crystal & symmetry & system & method & remark & smallest vertical energy difference, up to 5 eV, between the electron band and the next band near the conduction band edge in HSE06 [eV] \\
\hline
cubic PbTiO3 & Pm-3m & - & HSE06 & - & 0.00 \\
Mg$_2$SnGeN$_4$ & Pmn2$_1$ & - & HSE06 & - & 2.00 \\
Sr2CaTeO6 & P21/c & - & HSE06 & - & 0.44 \\
Zn$_2$SnGeN$_4$ & Pmn2$_1$ & - & HSE06 & - & 2.21 \\
ZnGa2GeN4 & Pmn21 & - & HSE06 & - & 2.44 \\
Zn$_2$GaAsN$_4$ & I$\bar{4}$ & - & HSE06 & - & 1.44 \\
Lu$_3$SbO$_7$ & Cmcm & - & HSE06 & - & 1.83 \\
Ac$_3$UO$_7$ & Cmcm & - & HSE06 & without spin-orbit coupling & 0.00 \\
Ti$_2$SnO$_6$ & P4$_2$/mnm & - & HSE06 & - & 0.46 \\
Bi$_3$NbO$_7$ & C222$_1$ & - & HSE06 & - & 0.17 \\
Sr$_3$PdSb$_2$ & Pnma & carriers: electrons & HSE06 & - & 0.00 \\
perovskite LaInO$_3$ & - & - & HSE06 & - & 2.14 \\
TiW$_2$O$_8$ & C2/c & - & HSE06 & - & 0.09 \\
Ge$_2$N$_3$H & Cmc2$_1$ & - & HSE06 & - & 1.78 \\
beta-Si3N4 & P63/m & - & HSE06 & - & 0.36 \\
LaScTeO$_6$ & P$\bar{3}$1c & - & HSE06 & - & 0.15 \\
Ba$_3$Bi$_2$O$_8$ & R$\bar{3}$m & - & HSE06 & - & 0.61 \\
Ga$_2$GeO$_5$ & Pnnm & - & HSE06 & - & 2.75 \\
Zn2PN3 & Cmc21 & - & HSE06 & - & 1.89 \\
Mg$_2$AsN$_3$ & Cmc2$_1$ & - & HSE06 & - & 1.70 \\
Ca$_5$ZnO$_6$ & C2/m & - & HSE06 & - & 2.25 \\
InNbO4 & P2/c & - & HSE06 & - & 0.10 \\
ScInN2 & Pmc21 & - & HSE06 & - & 1.91 \\
LaYO3 & Ibca & - & HSE06 & - & 0.36 \\
Zn(IO$_3$)$_2$ & P2$_1$ & - & HSE06 & - & 0.10 \\
β-TaON & P2$_1$/c & - & HSE06 & - & 0.48 \\
monoclinic LaTaO$_4$ & P2$_1$/c & - & HSE06 & - & 0.00 \\
Sr$_3$Nd$_4$O$_9$ & Cc & - & HSE06 & without spin-orbit coupling & 0.04 \\
BiNbO$_4$ & Pnna & - & HSE06 & - & 0.07 \\
YVO4 & I41/amd & - & HSE06 & - & 0.73 \\
Zn3ScGaO6 & R3m & - & HSE06 & - & 1.31 \\
Ba$_3$SrTi$_4$O$_{12}$ & I4mm & carriers: electrons & HSE06 & - & 0.35 \\